Computed values

formula; space group; system; method; remark; result; experiment
orthorhombic Sc6ZnHg2Al3; Cmmm; -; r2SCAN meta-GGA; -; "DOS within ~0.4 eV of E_F 0.624 states/eV per atom; maximum zone-centre vibrational frequency of the computational cell 300.4 cm⁻¹; ΔE_mix vs. P4/mmm Sc2ZnAl and P4/mmm Sc2HgAl 5.639 meV per atom"; -
monoclinic Zn2F3I; Cm; -; rVV10; -; CBM effective mass 0.40 m0; -
orthorhombic lanthanum yttrium oxide; Pnma; +2.4% (001) biaxial strain; DD-r2SCANH; -; computed direct band gap 7.339 eV; -
orthorhombic GaAl3P3Sb; Amm2; -; HSE06 hybrid DFT; -; average volume per atom 22.4 Å³ per atom; -
SO3; P21/c; -; TM; -; computed band gap E_g 5.64 eV; -
cubic Nb6RhAu; Pm-3; -; r2SCAN meta-GGA; -; "D_calc 10.23 g/cm³; average nearest-neighbor distance 2.631 angstrom; a 5.181 angstrom; ⟨d⟩ from the Rh site to its 12 NNs 2.886 angstrom"; -
tetragonal InBN2; P-4m2; -; DFT-LDA; -; formation energy from the elements -0.32 eV per atom; -
tetragonal YZrAs; I4/mmm; -; r2SCAN meta-GGA; -; "a 4.076 angstrom; c-axis length 15.97 angstrom; D_calc 6.384 g/cm³; average nearest-neighbor distance 2.930 angstrom; average bond length from Zr to its 8 closest atoms 2.909 angstrom"; -
hexagonal calcium telluride; P6_3/mmc; -; DFT (PBEsol); -; "D_calc 4.417 g/cm³; average nearest-neighbor distance 3.161 angstrom; a 4.391 angstrom; c-axis length 7.553 angstrom; ⟨d⟩ from the Ca site to its 8 NNs 3.315 angstrom"; CaTe (B1, Fm-3m): density 4.33 g/cm³
monoclinic Ag2In2Se3Te; C2; -; MS2; -; computed band gap E_g 0.29 eV; -
3R-tantalum carbosulfide; R-3m; -; vdW-DF3-opt2; -; computed band gap E_g 0.00 eV; -
VZrCN; R3m; -; DFT (PBEsol); -; "DOS within ~0.2 eV of E_F 0.438 states/eV per atom; ⟨v_F⟩ 4.093 10⁵ m/s; Hill shear modulus 182.3 GPa; aggregate Young's modulus Y (VRH) 448.8 GPa; elastic stiffness constant C11 504.5 GPa; elastic stiffness constant C12 152.5 GPa"; -
tetragonal Ti3Zn2Al; P4/mmm; -; PET-OMat-S (machine-learned potential); -; "elastic stiffness constant C44 95.47 GPa; polycrystalline Poisson's ratio ν (Hill average) 0.298; longitudinal sound velocity v_l (polycrystalline) 5.642 km/s; transverse acoustic velocity v_T in polycrystalline form 3.024 km/s; θ_D from elastic constants 401.1 K"; -
rhombohedral Sn4SSeTe2; R-3m; at 1.5 GPa; HSE06 hybrid DFT; -; average volume per atom 27.9 Å³ per atom; -
tetragonal MnAu4; I4/m; -; PET-OMat-S (machine-learned potential); -; formation energy from the elements -0.11 eV per atom; -
monoclinic Rb2Li2SnO4; C2/m; -; DFT (PBEsol); -; static ε_r 11.0; -
trigonal ZnCd5S2Te4; P3m1; -; DFT (PBEsol); -; average volume per atom 29.8 Å³ per atom; -
tetragonal ordered In0.4Al0.6P; I-4m2; -; TM; -; average volume per atom 22.1 Å³ per atom; -
Li2CdPbBr6; R3; -; r2SCAN meta-GGA; -; "lowest zone-center optical phonon frequency (negative if imaginary) 46.83 cm⁻¹; mean clamped-ion dielectric constant 4.023; mean long-wavelength refractive index 2.006; birefringence (n_e − n_o) -0.011"; -
tetragonal Al2CS; P-4m2; at 1.5 GPa; M11; -; computed band gap E_g 5.83 eV; -
tau-MnAl; P4/mmm; -; r2SCAN meta-GGA; -; lowest zone-center optical phonon frequency (negative if imaginary) 279.0 cm⁻¹; -
rhombohedral CaMgTe2; R-3m; -; WC; -; hole effective mass (harmonic mean over directions) 0.325 m0; -
Hf3NbC2Si2; P3m1; -; DFT (PBEsol); -; bulk modulus B_0 185 GPa; -
monoclinic Mo3SSe4Te; Cm; (100) biaxial strain, ε_∥ = -3.6%, ε_⊥ = 0; GFN1-xTB (tight binding); doubtful: it relaxed to a cell whose proportions differ from the given one's by over 8%; "E_strain 25.11 meV per atom; average in-plane stress (σ_xx + σ_yy)/2 (tensile > 0) -6.406 GPa"; -